Calculated properties

trigonal Bi2BaO6 (space group P-31m) was studied in r2SCAN, of the electrons alone, at long wavelengths, where its refractive index equals 1.996 and its birefringence equals 0.282.